LAK with a full core hole on r2SCAN geometries predicts that an O atom (neighbours Zn at 2.02 Å (which has 4 O), In at 2.11 Å (5 O), In at 2.12 Å (5 O), In at 2.27 Å (5 O); 2.54 Å from the defect) at an O vacancy (charge +2; the missing O was bonded to 3 In; nearest metals In at 2.1 Å, In at 2.2 Å, In at 2.2 Å, Zn at 3.0 Å and In at 3.2 Å) in amorphous InGaZnO4 (1 eV broadening, energy scale calibrated to ZnO's measured peak) (remark: not checked against measurements; a learned potential made the glass) has a X-ray absorption cross-section σ at O K-edge peak 1 of 3 of 0.91 Mb, a cross section at the 2nd of 3 maxima in the O K-edge NEXAFS of 0.97 Mb and a σ_abs at the 3rd of 3 O K-edge peaks of 0.49 Mb.